We ran PBE on TaC₂ (P6/mmm) and found that its DOS near E_F (about ±0.2 eV) is 0.453 states/eV per atom, its avg. Fermi velocity v_F is 7.682 10⁵ m/s, its direction-averaged ω_p is 9.821 eV, its intraband plasma energy for polarisation parallel to the basal plane is 9.934 eV, its Drude plasma energy ħω_p along the c axis is 9.592 eV and its ρ_0λ averaged over transport directions is 4.588 10⁻¹⁶ Ω m².
We ran PBEsol on MgS (P6₃mc) and found that its lowest zone-center optical phonon frequency (negative if imaginary) is 33.20 cm-1, its average high-frequency dielectric constant is 4.118, its polarization-averaged long-wavelength refractive index is 2.029 and its n_e − n_o is 0.007. In the lab, MgS (B1, Fm-3m) shows a refractive index of 2.271 (at 589 nm). In the lab, MgS (rock salt, Fm-3m) shows an electronic permittivity of 5.1.
We ran PBE on KNbSe₂ (P6₃/mmc) and found that its theoretical E_g is 0.67 eV.
When ordered Sn₀.₅Si₀.₅As (P3m1) is calculated with rev-vdW-DF2, the DOS near E_F (about ±0.2 eV) is 0.405 states/eV per atom and the avg. Fermi velocity v_F is 5.652 10⁵ m/s.